{"formula": "WO2(OH)-NHWO2OH cluster (model of an oxidised tungsten nitride surface) at the second transition state of aqueous W-N cleavage by HCl", "case": "3 further explicit waters, etchant at 1 mol/L, its parts already together, a path on which the metal first binds the new group; at this point: W-N breaks", "xc": "ωB97M-V/SMD//B3LYP-D4", "W-N Wiberg bond order (bond to the leaving group)": 0.05, "partial charge on the central W from IAO population analysis [e]": 1.97, "q_IAO(leaving N) [e]": -0.93}